Computed values

We ran DFT-r2SCAN on TaFePt6 in P4/mmm and found that its mean atomic volume is 15.2 Å^3/atom.
We ran r2SCAN+rVV10 on orthorhombic Rb3OCl in Pnma and found that its bulk modulus is 20 GPa.